Q: What does SCAN give for Pt2CuAs (No. 225)?
A: The volume is 14 A^3/atom.

Q: What does HSE06+BSE give for AcZn2PN4 (No. 121) (+0.75% biaxial strain in the (100) plane)?
A: The refractive index n at 589 nm with electron-hole interaction is 2.562.

Task: estimate the LDA result for Pb2CdSnS4 (No. 166) (on the lattice of Pb2CdSnSe4).
Answer: calculated energy band gap 0.5 eV

Task: estimate the r²SCAN+SOC result for Nb4CN (No. 164).
Answer: formation energy from the elements -0.8 eV/atom

Q: What does PBEsol give for LaMo2Sn2C (No. 123)?
A: The DOS within ~0.2 eV of EF is 0.651 states/eV per atom, the G_VRH is 78.26 GPa, the Young's modulus (Voigt–Reuss–Hill average) is 199.3 GPa, the elastic stiffness coefficient c11 is 308.2 GPa, the elastic stiffness coefficient c12 is 70.55 GPa and the elastic stiffness coefficient c13 is 93.91 GPa.

Task: estimate the PBEsol result for Sr2YAuO6 (No. 225) (remark: without LO-TO splitting).
Answer: highest phonon wavenumber at q = 0 (without LO–TO splitting) 783 cm⁻¹

Q: What does r2SCAN give for MgZn5SSe5 (No. 8)?
A: The me* is 0.14 m0.

Q: What does r2SCAN give for In5N2As3 (R3m) (at 3 GPa)?
A: The cell parameter a is 3.934 angstrom, the length of lattice vector c is 49.25 angstrom, the ρ_calc is 6.241 g/cc, the nearest-neighbor distance averaged over all atoms is 2.356 angstrom and the average distance from the In site to its first coordination shell is 2.422 angstrom.

Task: estimate the rVV10 result for Zr3PtS4Se2Te2 (No. 1).
Answer: ρ_calc 5.550 g/cc, nearest-neighbor distance averaged over all atoms 2.574 angstrom, cell parameter a 6.495 angstrom, unit cell dimension b 7.229 angstrom, length of lattice vector c 7.472 angstrom and average distance from the Zr site to its 6 nearest neighbors 2.705 angstrom

Task: estimate the PET-OMat-S (machine-learned potential) result for Nb6IrPd (I4/mmm).
Answer: volume 17 A^3/atom

Task: estimate the SevenNet-l3i5 (machine-learned potential) result for Ti2Ru3Al (No. 123) (+2.4% biaxial strain in the (001) plane).
Answer: strain energy Es 19.54 meV/atom and direction-averaged in-plane stress σip (positive for tension) 8.823 GPa

Task: estimate the PET-OMat-S (machine-learned potential) result for Na2AcYTeS3 (No. 6).
Answer: G_VRH 20.04 GPa, Young's modulus (Voigt–Reuss–Hill average) 50.50 GPa, maximum phonon frequency at Γ (simulation cell) 248.8 cm⁻¹, energy of mixing ΔE_mix (reference states: Na2AcYS4 and Na2AcYTe4, both in space group P2/m) 7.081 meV/atom, isotropic Poisson ratio (VRH) 0.260 and vL (polycrystal) 3.737 km s⁻¹

Task: estimate the HISS result for WC-type ZrS (No. 187) (+1% biaxial strain in the (10-10) plane) (remark: without LO-TO splitting).
Answer: highest phonon wavenumber at q = 0 (without LO–TO splitting) 336 cm⁻¹

Q: What does r²SCAN+D3(BJ) give for HfSnS3Se (No. 6)?
A: The formation energy from the elements is -1.1 eV/atom.

Q: What does MACE-MPA-0 (machine-learned potential) give for ordered MgS0.5Se0.5 (No. 166) (-3% biaxial strain in the (0001) plane, other dimensions held)?
A: The strain energy Es is 20.06 meV/atom and the direction-averaged in-plane stress σip (positive for tension) is -6.021 GPa.

Task: estimate the PET-MAD-S 1.6 (machine-learned potential) result for TiWGe2Si2 (No. 22).
Answer: compression modulus 152 GPa

Q: What does PBEsol give for NiAuAl2 (No. 156)?
A: The room-temperature resistivity is 13 μΩ-cm.

Q: What does r²SCAN+D3(BJ) give for Hf3STe3Se2 (No. 1)?
A: The energy of mixing ΔE_mix (reference states: Hf3SSe5 and Hf3STe5, both in space group R3) is 6.442 meV/atom.

Task: estimate the MACE-MPA-0 (machine-learned potential) result for MgCu2GeO4 (No. 82).
Answer: lowest optical-branch frequency at the BZ center (negative for an imaginary mode) -42.32 cm⁻¹

Q: What does PBEsol give for inverse perovskite Sc3AlC?
A: The volume is 18 A^3/atom.

Task: estimate the LDA result for MgTl2ZnF6 (No. 225).
Answer: formation energy from the elements -2.6 eV/atom

Task: estimate the BEEF-vdW result for PdNiSn4 (No. 166).
Answer: DOS within ~0.2 eV of EF 0.445 states/eV per atom

Q: What does PET-OMAD-S (machine-learned potential) give for TaNbCN (No. 160)?
A: The volume is 11 A^3/atom.

Task: estimate the PET-OMAD-S (machine-learned potential) result for TiVSi2 (P2/m).
Answer: G_VRH 56.13 GPa, Young's modulus (Voigt–Reuss–Hill average) 150.0 GPa, isotropic Poisson ratio (VRH) 0.336, vL (polycrystal) 6.887 km s⁻¹, transverse wave speed cT in a polycrystalline solid 3.421 km s⁻¹ and θD^el 481.0 K